Calculated properties

At the DFT-LDA level, UCuBi2(100) in P4/nmm (slab thickness = 4.5 Å) (remark: not the ground state; doubtful) shows a WF of 4.57 eV.
At the r2SCAN meta-GGA level, Ga_Pb (site 2 of 3) in ordered PbSe0.25Te0.75 in Pmmm (sublattice concentration 1/16) shows an a of 4.520 angstrom, a b lattice parameter of 6.451 angstrom, a cell parameter along the c axis of 9.067 angstrom, a doped-site bond distance d_avg, averaged over the 6 nearest neighbours of 3.163 angstrom and a relative change in mean atomic volume of -1.576 %.
According to PET-MAD-S 1.6 (machine-learned potential), ZrTa5C6(010) in Cmmm (slab thickness = 6.7 Å) has a surface energy of 1.70 J m⁻².
According to MACE-MPA-0 (machine-learned potential), Mn2FeB2 in P4/mbm has a volume of 8.3 Å³/atom.